DFT results

With r2SCAN+rVV10 shifted to the HSE06 gap, we obtain for ScTeCl (Pmmn) a static refractive index n(0) of 2.65, an ε∞ of 7.03, a 589 nm refractive index of 2.99, a Δn(λ → ∞) of 0.556, a 589 nm birefringence of 0.716 and a threshold energy for direct absorption of 1 per micrometer of 1.66 eV.

Calculations on KLiInCl3 (P2_1/m, No. 11) with r2SCAN+rVV10 shifted to the HSE06 gap yield a static refractive index n(0) of 1.79, an ε∞ of 3.19, a 589 nm refractive index of 1.84, a Δn(λ → ∞) of 0.040, a 589 nm birefringence of 0.062 and a Vd of 18.

Calculations on gamma-NaAsSe2 with r2SCAN+rVV10 shifted to the HSE06 gap yield a static refractive index n(0) of 2.73, an ε∞ of 7.46, a 589 nm refractive index of 3.30, a Δn(λ → ∞) of 0.363, a 589 nm birefringence of 0.580 and a threshold energy for direct absorption of 1 per micrometer of 2.00 eV.

With r2SCAN+rVV10 shifted to the HSE06 gap, we obtain for Sr(H2SO4)(HSO4)2 (P-1) a static refractive index n(0) of 1.56, an ε∞ of 2.42, a 589 nm refractive index of 1.57, a Δn(λ → ∞) of 0.048, a 589 nm birefringence of 0.049 and a Vd of 88.

Calculations on Rb2K2PdO4 (C2/m) with r2SCAN shifted to the HSE06 gap yield a static refractive index n(0) of 2.16, an ε∞ of 4.68, a 589 nm refractive index of 2.58, a Δn(λ → ∞) of 0.553, a 589 nm birefringence of 1.847 and a threshold energy for direct absorption of 1 per micrometer of 1.49 eV.

Calculations on CsH2Br3 (C2/c, No. 15) with r2SCAN+rVV10 shifted to the HSE06 gap yield a static refractive index n(0) of 1.77, an ε∞ of 3.14, a 589 nm refractive index of 1.81, a Δn(λ → ∞) of 0.220, a 589 nm birefringence of 0.241 and a Vd of 33.

Calculations on K3BiSc2Se6 (C2/m, No. 12) with r2SCAN+rVV10 shifted to the HSE06 gap yield a static refractive index n(0) of 2.53, an ε∞ of 6.38, a 589 nm refractive index of 2.74, a Δn(λ → ∞) of 0.235, a 589 nm birefringence of 0.338 and a Vd of 8.6.

With r2SCAN+rVV10 shifted to the HSE06 gap, we obtain for PbBAsS4 (P21) a static refractive index n(0) of 2.70, an ε∞ of 7.27, a 589 nm refractive index of 2.95, a Δn(λ → ∞) of 0.391, a 589 nm birefringence of 0.575 and a Vd of 7.3.

Calculations on 6H-Ba4Sb2O9 with r2SCAN shifted to the HSE06 gap yield a static refractive index n(0) of 1.85, an ε∞ of 3.43, a 589 nm refractive index of 1.88, a Δn(λ → ∞) of 0.007, a 589 nm birefringence of 0.009 and a Vd of 40.

With r2SCAN+rVV10 shifted to the HSE06 gap, we obtain for MoOF4 (P2_1/c, No. 14) a static refractive index n(0) of 1.73, an ε∞ of 2.98, a 589 nm refractive index of 1.76, a Δn(λ → ∞) of 0.054, a 589 nm birefringence of 0.057 and a Vd of 36.

Calculations on MgZnMn2O6 (R3, No. 146) with r2SCAN+U shifted to the HSE06 gap yield a static refractive index n(0) of 2.32, an ε∞ of 5.40, a 589 nm refractive index of 2.44, a Δn(λ → ∞) of 0.095, a 589 nm birefringence of 0.111 and a Vd of 15.

Calculations on Ba2SiS8O28 (P21/c) with r2SCAN shifted to the HSE06 gap yield a static refractive index n(0) of 1.54, an ε∞ of 2.36, a 589 nm refractive index of 1.55, a Δn(λ → ∞) of 0.005, a 589 nm birefringence of 0.005 and a Vd of 76.

With r2SCAN shifted to the HSE06 gap, we obtain for CaIn2ZrO6 (R3) a static refractive index n(0) of 1.97, an ε∞ of 3.89, a 589 nm refractive index of 2.01, a Δn(λ → ∞) of 0.046, a 589 nm birefringence of 0.050 and a Vd of 33.

With r2SCAN+U shifted to the HSE06 gap, we obtain for SrNiTeO6 (P312) a static refractive index n(0) of 2.13, an ε∞ of 4.54, a 589 nm refractive index of 2.26, a Δn(λ → ∞) of 0.210, a 589 nm birefringence of 0.281 and a Vd of 10.

With r2SCAN+rVV10 shifted to the HSE06 gap, we obtain for Ca2Ti2O5Br2 (I4/mmm, No. 139) a static refractive index n(0) of 2.02, an ε∞ of 4.10, a 589 nm refractive index of 2.09, a Δn(λ → ∞) of 0.041, a 589 nm birefringence of 0.052 and a Vd of 22.

Calculations on Bi(SO4)F (C2/m) with r2SCAN shifted to the HSE06 gap + SOC yield a static refractive index n(0) of 1.81, an ε∞ of 3.27, a 589 nm refractive index of 1.84, a Δn(λ → ∞) of 0.047, a 589 nm birefringence of 0.059 and a Vd of 31.